monoclinic RbKAgAs in P2_1/m, No. 11 by DFT-HSE06 (remark: doubtful) → hole mass (harmonic mean over directions) 2.631 m_e